La2ThS5 in Pnma, at 300 K by r2SCAN → 50% quantile of the κL-weighted phonon frequency distribution for a 100 nm grain size 47 cm^-1, 90% quantile of the κL-weighted phonon frequency distribution for a 100 nm grain size 125 cm^-1
Mg2GeO4 in Pnma, at 600 K by r2SCAN → 50% quantile of the κL-weighted phonon frequency distribution for a 100 nm grain size 100 cm^-1, 90% quantile of the κL-weighted phonon frequency distribution for a 100 nm grain size 248 cm^-1
Na₂CaP₂O₇ in P1̄, at T = 300 K by r2SCAN → 50% quantile of the κL-weighted phonon frequency distribution for a 100 nm grain size 67 cm^-1, 90% quantile of the κL-weighted phonon frequency distribution for a 100 nm grain size 271 cm^-1
YBiNi₂O₆ in R3, at T = 600 K by r2SCAN+U → 50% quantile of the κL-weighted phonon frequency distribution for a 100 nm grain size 67 cm^-1, 90% quantile of the κL-weighted phonon frequency distribution for a 100 nm grain size 147 cm^-1
Ba6SeS5 in C2/m, at 300 K by r2SCAN+rVV10 → 50% quantile of the κL-weighted phonon frequency distribution for a 100 nm grain size 55 cm^-1, 90% quantile of the κL-weighted phonon frequency distribution for a 100 nm grain size 101 cm^-1
RhSbP in P2₁/c, at T = 600 K by r2SCAN → 50% quantile of the κL-weighted phonon frequency distribution for a 100 nm grain size 85 cm^-1, 90% quantile of the κL-weighted phonon frequency distribution for a 100 nm grain size 147 cm^-1
SiAsSe₃ in R3̄, at T = 300 K by r2SCAN+rVV10 → 50% quantile of the κL-weighted phonon frequency distribution for a 100 nm grain size 42 cm^-1, 90% quantile of the κL-weighted phonon frequency distribution for a 100 nm grain size 113 cm^-1
Mg₂VF₆ in P4₂/mnm, at T = 300 K by r2SCAN+U → 50% quantile of the κL-weighted phonon frequency distribution for a 100 nm grain size 125 cm^-1, 90% quantile of the κL-weighted phonon frequency distribution for a 100 nm grain size 272 cm^-1
Pd(SeO₃)₂ in P2₁/c, at T = 600 K by r2SCAN → 50% quantile of the κL-weighted phonon frequency distribution for a 100 nm grain size 65 cm^-1, 90% quantile of the κL-weighted phonon frequency distribution for a 100 nm grain size 184 cm^-1
alpha-MnO(OH), at T = 600 K by r2SCAN+U → 50% quantile of the κL-weighted phonon frequency distribution for a 100 nm grain size 139 cm^-1, 90% quantile of the κL-weighted phonon frequency distribution for a 100 nm grain size 316 cm^-1
double perovskite Ba₂LuSbO₆, at T = 300 K by r2SCAN → 50% quantile of the κL-weighted phonon frequency distribution for a 100 nm grain size 119 cm^-1, 90% quantile of the κL-weighted phonon frequency distribution for a 100 nm grain size 214 cm^-1
LiCdBO₃ in P6̄, at T = 300 K by r2SCAN → 50% quantile of the κL-weighted phonon frequency distribution for a 100 nm grain size 66 cm^-1, 90% quantile of the κL-weighted phonon frequency distribution for a 100 nm grain size 241 cm^-1
AgCdGaTe₃ in Cm, at T = 300 K by r2SCAN+rVV10 → 50% quantile of the κL-weighted phonon frequency distribution for a 100 nm grain size 33 cm^-1, 90% quantile of the κL-weighted phonon frequency distribution for a 100 nm grain size 87 cm^-1
alpha-Co2P2O7 in P21/c, at 600 K by r2SCAN+U → 50% quantile of the κL-weighted phonon frequency distribution for a 100 nm grain size 68 cm^-1, 90% quantile of the κL-weighted phonon frequency distribution for a 100 nm grain size 284 cm^-1
Y₃FeO₆ in Cmc2₁, at T = 600 K by r2SCAN+U → 50% quantile of the κL-weighted phonon frequency distribution for a 100 nm grain size 72 cm^-1, 90% quantile of the κL-weighted phonon frequency distribution for a 100 nm grain size 235 cm^-1
Cs₆K₃GaSb₄ in P6₃/mmc, at T = 300 K by r2SCAN+rVV10 → 50% quantile of the κL-weighted phonon frequency distribution for a 100 nm grain size 26 cm^-1, 90% quantile of the κL-weighted phonon frequency distribution for a 100 nm grain size 72 cm^-1